Relaxed structures from a DFT study of CH3 adsorbed on Ir(111) precovered with 9.7 O per nm²

They can include metastable forms and reference structures, such as a clean host or a free molecule. Learned potentials proposed many of the starting structures, and made any amorphous part.

A slab (CH3Ir96O10), relaxed in rev-vdW-DF2 with the first 64 atoms held:
110
Lattice="10.9144 0 0 -5.4572 9.4522 0 0 0 27.5" pbc="T T F"
Ir 1.364 0.788 6
Ir 4.093 0.788 6
Ir 6.822 0.788 6
Ir 9.55 0.788 6
Ir 0 3.151 6
Ir 2.729 3.151 6
Ir 5.457 3.151 6
Ir 8.186 3.151 6
Ir -1.364 5.514 6
Ir 1.364 5.514 6
Ir 4.093 5.514 6
Ir 6.822 5.514 6
Ir -2.729 7.877 6
Ir 0 7.877 6
Ir 2.729 7.877 6
Ir 5.457 7.877 6
Ir 0 0 8.228
Ir 2.729 0 8.228
Ir 5.457 0 8.228
Ir 8.186 0 8.228
Ir -1.364 2.363 8.228
Ir 1.364 2.363 8.228
Ir 4.093 2.363 8.228
Ir 6.822 2.363 8.228
Ir -2.729 4.726 8.228
Ir 0 4.726 8.228
Ir 2.729 4.726 8.228
Ir 5.457 4.726 8.228
Ir -4.093 7.089 8.228
Ir -1.364 7.089 8.228
Ir 1.364 7.089 8.228
Ir 4.093 7.089 8.228
Ir 0 1.575 10.456
Ir 2.729 1.575 10.456
Ir 5.457 1.575 10.456
Ir 8.186 1.575 10.456
Ir -1.364 3.938 10.456
Ir 1.364 3.938 10.456
Ir 4.093 3.938 10.456
Ir 6.822 3.938 10.456
Ir -2.729 6.301 10.456
Ir 0 6.301 10.456
Ir 2.729 6.301 10.456
Ir 5.457 6.301 10.456
Ir -4.093 8.665 10.456
Ir -1.364 8.665 10.456
Ir 1.364 8.665 10.456
Ir 4.093 8.665 10.456
Ir 1.364 0.788 12.684
Ir 4.093 0.788 12.684
Ir 6.822 0.788 12.684
Ir 9.55 0.788 12.684
Ir 0 3.151 12.684
Ir 2.729 3.151 12.684
Ir 5.457 3.151 12.684
Ir 8.186 3.151 12.684
Ir -1.364 5.514 12.684
Ir 1.364 5.514 12.684
Ir 4.093 5.514 12.684
Ir 6.822 5.514 12.684
Ir -2.729 7.877 12.684
Ir 0 7.877 12.684
Ir 2.729 7.877 12.684
Ir 5.457 7.877 12.684
Ir 2.73 0.001 14.861
Ir 8.186 0.015 14.887
Ir -1.358 2.361 14.937
Ir 1.378 2.372 14.907
Ir 4.095 2.354 14.926
Ir 6.819 2.372 14.926
Ir -2.73 4.747 14.886
Ir -0.013 4.713 14.883
Ir 2.744 4.736 14.893
Ir 5.461 4.712 14.894
Ir -4.079 7.106 14.922
Ir -1.359 7.089 14.948
Ir 1.349 7.092 14.911
Ir 4.094 7.082 14.914
Ir -0.001 9.431 14.911
Ir 5.455 9.429 14.918
Ir 5.441 1.633 17.141
Ir 0.076 1.666 17.136
Ir 1.395 3.929 17.086
Ir 2.795 6.248 17.15
Ir 5.419 6.282 17.091
Ir 2.735 1.648 17.168
Ir 8.168 1.567 17.18
Ir -1.319 3.922 17.164
Ir 4.096 3.941 17.18
Ir 6.749 3.941 17.159
Ir -2.757 6.296 17.242
Ir 0.04 6.328 17.174
Ir 1.331 8.604 17.176
Ir 4.139 8.564 17.165
Ir -4.119 8.671 17.198
Ir -1.323 8.658 17.202
O 9.627 0.759 18.342
O 4.099 0.848 18.435
O 6.776 0.77 18.424
O 8.171 3.181 18.431
O 1.423 5.431 18.435
O -1.302 5.489 18.445
O 1.372 0.856 18.464
O 6.688 5.52 18.465
O 2.759 7.808 18.462
O -2.728 7.917 18.471
C 4.083 3.939 19.305
H 4.168 2.905 19.663
H 3.143 4.383 19.659
H 4.935 4.53 19.665

A slab (CH3Ir96O10), relaxed in rev-vdW-DF2 with the first 64 atoms held:
110
Lattice="10.9144 0 0 -5.4572 9.4522 0 0 0 27.5" pbc="T T F"
Ir 1.364 0.788 6
Ir 4.093 0.788 6
Ir 6.822 0.788 6
Ir 9.55 0.788 6
Ir 0 3.151 6
Ir 2.729 3.151 6
Ir 5.457 3.151 6
Ir 8.186 3.151 6
Ir -1.364 5.514 6
Ir 1.364 5.514 6
Ir 4.093 5.514 6
Ir 6.822 5.514 6
Ir -2.729 7.877 6
Ir 0 7.877 6
Ir 2.729 7.877 6
Ir 5.457 7.877 6
Ir 0 0 8.228
Ir 2.729 0 8.228
Ir 5.457 0 8.228
Ir 8.186 0 8.228
Ir -1.364 2.363 8.228
Ir 1.364 2.363 8.228
Ir 4.093 2.363 8.228
Ir 6.822 2.363 8.228
Ir -2.729 4.726 8.228
Ir 0 4.726 8.228
Ir 2.729 4.726 8.228
Ir 5.457 4.726 8.228
Ir -4.093 7.089 8.228
Ir -1.364 7.089 8.228
Ir 1.364 7.089 8.228
Ir 4.093 7.089 8.228
Ir 0 1.575 10.456
Ir 2.729 1.575 10.456
Ir 5.457 1.575 10.456
Ir 8.186 1.575 10.456
Ir -1.364 3.938 10.456
Ir 1.364 3.938 10.456
Ir 4.093 3.938 10.456
Ir 6.822 3.938 10.456
Ir -2.729 6.301 10.456
Ir 0 6.301 10.456
Ir 2.729 6.301 10.456
Ir 5.457 6.301 10.456
Ir -4.093 8.665 10.456
Ir -1.364 8.665 10.456
Ir 1.364 8.665 10.456
Ir 4.093 8.665 10.456
Ir 1.364 0.788 12.684
Ir 4.093 0.788 12.684
Ir 6.822 0.788 12.684
Ir 9.55 0.788 12.684
Ir 0 3.151 12.684
Ir 2.729 3.151 12.684
Ir 5.457 3.151 12.684
Ir 8.186 3.151 12.684
Ir -1.364 5.514 12.684
Ir 1.364 5.514 12.684
Ir 4.093 5.514 12.684
Ir 6.822 5.514 12.684
Ir -2.729 7.877 12.684
Ir 0 7.877 12.684
Ir 2.729 7.877 12.684
Ir 5.457 7.877 12.684
Ir 0.004 0.001 14.848
Ir 5.456 0.013 14.893
Ir 6.824 2.345 14.921
Ir 1.371 2.36 14.928
Ir 4.109 2.374 14.912
Ir 9.538 2.355 14.88
Ir -0.003 4.724 14.908
Ir 2.744 4.72 14.89
Ir 5.464 4.728 14.948
Ir 8.169 4.728 14.894
Ir -1.356 7.091 14.921
Ir 1.38 7.103 14.908
Ir 4.079 7.101 14.919
Ir 6.816 7.071 14.893
Ir -2.729 9.436 14.911
Ir 2.735 9.449 14.948
Ir 0.025 1.572 17.092
Ir -1.358 3.972 17.077
Ir -0.056 6.238 17.125
Ir -4.076 8.645 17.09
Ir -1.435 8.619 17.148
Ir 2.626 1.478 17.153
Ir 8.225 1.6 17.241
Ir 1.257 3.9 17.156
Ir 4.088 3.928 17.226
Ir 6.865 4.019 17.167
Ir -2.726 6.3 17.173
Ir 5.533 6.318 17.153
Ir 2.718 6.352 17.172
Ir 1.409 8.609 17.18
Ir 4.106 8.641 17.197
Ir 5.455 1.549 17.255
O 2.623 3.082 18.399
O 1.307 5.484 18.434
O 4.111 5.577 18.429
O -0.048 7.813 18.399
O 3.979 0.718 18.457
O 6.854 0.706 18.471
O 9.683 0.819 18.459
O 5.528 3.211 18.47
O 8.281 3.264 18.462
O 5.558 7.902 18.462
C -2.709 6.317 19.299
H -1.795 6.817 19.646
H -2.729 5.282 19.661
H -3.593 6.856 19.66

A slab (CH3Ir96O10), relaxed in rev-vdW-DF2 with the first 64 atoms held:
110
Lattice="10.9144 0 0 -5.4572 9.4522 0 0 0 27.5" pbc="T T F"
Ir 1.364 0.788 6
Ir 4.093 0.788 6
Ir 6.822 0.788 6
Ir 9.55 0.788 6
Ir 0 3.151 6
Ir 2.729 3.151 6
Ir 5.457 3.151 6
Ir 8.186 3.151 6
Ir -1.364 5.514 6
Ir 1.364 5.514 6
Ir 4.093 5.514 6
Ir 6.822 5.514 6
Ir -2.729 7.877 6
Ir 0 7.877 6
Ir 2.729 7.877 6
Ir 5.457 7.877 6
Ir 0 0 8.228
Ir 2.729 0 8.228
Ir 5.457 0 8.228
Ir 8.186 0 8.228
Ir -1.364 2.363 8.228
Ir 1.364 2.363 8.228
Ir 4.093 2.363 8.228
Ir 6.822 2.363 8.228
Ir -2.729 4.726 8.228
Ir 0 4.726 8.228
Ir 2.729 4.726 8.228
Ir 5.457 4.726 8.228
Ir -4.093 7.089 8.228
Ir -1.364 7.089 8.228
Ir 1.364 7.089 8.228
Ir 4.093 7.089 8.228
Ir 0 1.575 10.456
Ir 2.729 1.575 10.456
Ir 5.457 1.575 10.456
Ir 8.186 1.575 10.456
Ir -1.364 3.938 10.456
Ir 1.364 3.938 10.456
Ir 4.093 3.938 10.456
Ir 6.822 3.938 10.456
Ir -2.729 6.301 10.456
Ir 0 6.301 10.456
Ir 2.729 6.301 10.456
Ir 5.457 6.301 10.456
Ir -4.093 8.665 10.456
Ir -1.364 8.665 10.456
Ir 1.364 8.665 10.456
Ir 4.093 8.665 10.456
Ir 1.364 0.788 12.684
Ir 4.093 0.788 12.684
Ir 6.822 0.788 12.684
Ir 9.55 0.788 12.684
Ir 0 3.151 12.684
Ir 2.729 3.151 12.684
Ir 5.457 3.151 12.684
Ir 8.186 3.151 12.684
Ir -1.364 5.514 12.684
Ir 1.364 5.514 12.684
Ir 4.093 5.514 12.684
Ir 6.822 5.514 12.684
Ir -2.729 7.877 12.684
Ir 0 7.877 12.684
Ir 2.729 7.877 12.684
Ir 5.457 7.877 12.684
Ir 8.2 0.006 14.898
Ir 10.906 0.005 14.902
Ir 9.552 2.348 14.898
Ir 1.394 2.378 14.914
Ir 4.096 2.352 14.927
Ir 6.797 2.377 14.914
Ir -2.718 4.729 14.909
Ir -0.004 4.727 14.908
Ir 2.725 4.728 14.926
Ir 5.469 4.729 14.927
Ir -4.083 7.094 14.908
Ir -1.362 7.088 14.892
Ir 1.361 7.092 14.908
Ir 4.095 7.056 14.914
Ir -2.728 9.441 14.908
Ir 0.002 9.441 14.909
Ir -0.039 1.546 17.148
Ir 8.233 1.548 17.146
Ir -1.351 3.963 17.136
Ir -4.062 8.646 17.137
Ir 1.349 8.641 17.136
Ir 4.099 8.713 17.148
Ir 2.751 1.618 17.16
Ir 5.455 1.616 17.156
Ir 1.412 3.918 17.16
Ir 4.098 3.936 17.186
Ir 6.786 3.92 17.156
Ir -2.674 6.324 17.173
Ir -0.044 6.327 17.168
Ir 2.77 6.27 17.16
Ir 5.431 6.261 17.16
Ir -1.357 8.606 17.173
O 1.383 0.794 18.422
O 4.103 0.771 18.437
O 6.819 0.788 18.422
O 0.018 3.148 18.429
O 8.185 3.152 18.423
O 1.362 5.515 18.43
O 6.84 5.513 18.437
O 2.74 7.863 18.429
O 5.461 7.858 18.423
O -1.367 7.09 18.584
C 4.103 3.933 19.315
H 4.09 2.895 19.672
H 5.008 4.44 19.672
H 3.211 4.463 19.673

A slab (CH3Ir96O10), relaxed in rev-vdW-DF2 with the first 64 atoms held:
110
Lattice="10.9144 0 0 -5.4572 9.4522 0 0 0 27.5" pbc="T T F"
Ir 1.364 0.788 6
Ir 4.093 0.788 6
Ir 6.822 0.788 6
Ir 9.55 0.788 6
Ir 0 3.151 6
Ir 2.729 3.151 6
Ir 5.457 3.151 6
Ir 8.186 3.151 6
Ir -1.364 5.514 6
Ir 1.364 5.514 6
Ir 4.093 5.514 6
Ir 6.822 5.514 6
Ir -2.729 7.877 6
Ir 0 7.877 6
Ir 2.729 7.877 6
Ir 5.457 7.877 6
Ir 0 0 8.228
Ir 2.729 0 8.228
Ir 5.457 0 8.228
Ir 8.186 0 8.228
Ir -1.364 2.363 8.228
Ir 1.364 2.363 8.228
Ir 4.093 2.363 8.228
Ir 6.822 2.363 8.228
Ir -2.729 4.726 8.228
Ir 0 4.726 8.228
Ir 2.729 4.726 8.228
Ir 5.457 4.726 8.228
Ir -4.093 7.089 8.228
Ir -1.364 7.089 8.228
Ir 1.364 7.089 8.228
Ir 4.093 7.089 8.228
Ir 0 1.575 10.456
Ir 2.729 1.575 10.456
Ir 5.457 1.575 10.456
Ir 8.186 1.575 10.456
Ir -1.364 3.938 10.456
Ir 1.364 3.938 10.456
Ir 4.093 3.938 10.456
Ir 6.822 3.938 10.456
Ir -2.729 6.301 10.456
Ir 0 6.301 10.456
Ir 2.729 6.301 10.456
Ir 5.457 6.301 10.456
Ir -4.093 8.665 10.456
Ir -1.364 8.665 10.456
Ir 1.364 8.665 10.456
Ir 4.093 8.665 10.456
Ir 1.364 0.788 12.684
Ir 4.093 0.788 12.684
Ir 6.822 0.788 12.684
Ir 9.55 0.788 12.684
Ir 0 3.151 12.684
Ir 2.729 3.151 12.684
Ir 5.457 3.151 12.684
Ir 8.186 3.151 12.684
Ir -1.364 5.514 12.684
Ir 1.364 5.514 12.684
Ir 4.093 5.514 12.684
Ir 6.822 5.514 12.684
Ir -2.729 7.877 12.684
Ir 0 7.877 12.684
Ir 2.729 7.877 12.684
Ir 5.457 7.877 12.684
Ir 8.173 0.009 14.916
Ir -1.345 2.37 14.914
Ir 1.379 2.37 14.903
Ir 4.078 2.366 14.897
Ir 6.814 2.366 14.902
Ir -2.73 4.744 14.886
Ir -0.017 4.729 14.918
Ir 2.744 4.738 14.892
Ir 5.463 4.707 14.893
Ir -4.08 7.103 14.921
Ir 1.349 7.077 14.889
Ir 4.097 7.074 14.904
Ir -2.712 9.443 14.893
Ir 0.006 9.433 14.913
Ir 5.454 9.432 14.916
Ir -1.363 7.088 14.964
Ir 5.461 1.621 17.086
Ir 8.078 1.591 17.124
Ir 0.085 1.666 17.127
Ir 1.407 3.917 17.083
Ir 5.423 6.271 17.083
Ir 4.139 8.55 17.127
Ir 2.742 1.67 17.173
Ir -1.349 3.873 17.172
Ir 4.096 3.939 17.183
Ir 6.743 3.892 17.176
Ir 2.807 6.249 17.174
Ir -2.764 6.266 17.248
Ir 0.047 6.278 17.244
Ir -4.149 8.674 17.176
Ir -1.358 8.713 17.243
Ir 1.416 8.709 17.174
O 9.561 0.786 18.262
O 1.363 0.847 18.466
O 4.152 0.93 18.453
O 8.137 3.106 18.467
O -1.353 5.424 18.461
O 1.463 5.394 18.454
O 6.675 5.482 18.454
O 2.794 7.848 18.467
O -2.793 7.911 18.457
O 0.076 7.923 18.461
C 4.099 3.939 19.305
H 4.455 2.965 19.663
H 3.077 4.118 19.664
H 4.765 4.734 19.662

A slab (Ir96O10), relaxed in rev-vdW-DF2 with the first 64 atoms held:
106
Lattice="10.9144 0 0 -5.4572 9.4522 0 0 0 27.5" pbc="T T F"
Ir 1.364 0.788 6
Ir 4.093 0.788 6
Ir 6.822 0.788 6
Ir 9.55 0.788 6
Ir 0 3.151 6
Ir 2.729 3.151 6
Ir 5.457 3.151 6
Ir 8.186 3.151 6
Ir -1.364 5.514 6
Ir 1.364 5.514 6
Ir 4.093 5.514 6
Ir 6.822 5.514 6
Ir -2.729 7.877 6
Ir 0 7.877 6
Ir 2.729 7.877 6
Ir 5.457 7.877 6
Ir 0 0 8.228
Ir 2.729 0 8.228
Ir 5.457 0 8.228
Ir 8.186 0 8.228
Ir -1.364 2.363 8.228
Ir 1.364 2.363 8.228
Ir 4.093 2.363 8.228
Ir 6.822 2.363 8.228
Ir -2.729 4.726 8.228
Ir 0 4.726 8.228
Ir 2.729 4.726 8.228
Ir 5.457 4.726 8.228
Ir -4.093 7.089 8.228
Ir -1.364 7.089 8.228
Ir 1.364 7.089 8.228
Ir 4.093 7.089 8.228
Ir 0 1.575 10.456
Ir 2.729 1.575 10.456
Ir 5.457 1.575 10.456
Ir 8.186 1.575 10.456
Ir -1.364 3.938 10.456
Ir 1.364 3.938 10.456
Ir 4.093 3.938 10.456
Ir 6.822 3.938 10.456
Ir -2.729 6.301 10.456
Ir 0 6.301 10.456
Ir 2.729 6.301 10.456
Ir 5.457 6.301 10.456
Ir -4.093 8.665 10.456
Ir -1.364 8.665 10.456
Ir 1.364 8.665 10.456
Ir 4.093 8.665 10.456
Ir 1.364 0.788 12.684
Ir 4.093 0.788 12.684
Ir 6.822 0.788 12.684
Ir 9.55 0.788 12.684
Ir 0 3.151 12.684
Ir 2.729 3.151 12.684
Ir 5.457 3.151 12.684
Ir 8.186 3.151 12.684
Ir -1.364 5.514 12.684
Ir 1.364 5.514 12.684
Ir 4.093 5.514 12.684
Ir 6.822 5.514 12.684
Ir -2.729 7.877 12.684
Ir 0 7.877 12.684
Ir 2.729 7.877 12.684
Ir 5.457 7.877 12.684
Ir 0.001 0.003 14.849
Ir 5.457 0.017 14.893
Ir 6.821 2.341 14.921
Ir 1.371 2.36 14.928
Ir 4.107 2.374 14.912
Ir 9.539 2.352 14.88
Ir 0.006 4.722 14.913
Ir 2.744 4.72 14.891
Ir 8.17 4.716 14.877
Ir -1.344 7.098 14.907
Ir 1.384 7.103 14.907
Ir 4.075 7.101 14.918
Ir 6.805 7.076 14.877
Ir -2.726 9.442 14.916
Ir 5.46 4.723 14.953
Ir 2.734 9.449 14.953
Ir -2.729 6.3 17.049
Ir 0.025 1.571 17.095
Ir -1.36 3.978 17.078
Ir -0.071 6.248 17.134
Ir -4.075 8.64 17.094
Ir 2.622 1.481 17.156
Ir 8.226 1.609 17.246
Ir 1.259 3.892 17.157
Ir 4.085 3.925 17.231
Ir 6.875 4.029 17.18
Ir 5.541 6.321 17.159
Ir 2.719 6.354 17.173
Ir -1.436 8.601 17.162
Ir 1.402 8.605 17.185
Ir 4.108 8.64 17.201
Ir 5.456 1.549 17.252
O 3.979 0.716 18.45
O 2.623 3.081 18.411
O 1.306 5.484 18.424
O 4.112 5.577 18.424
O -0.049 7.81 18.421
O 6.853 0.708 18.467
O 9.682 0.819 18.459
O 5.53 3.208 18.467
O 8.283 3.277 18.473
O 5.562 7.898 18.469
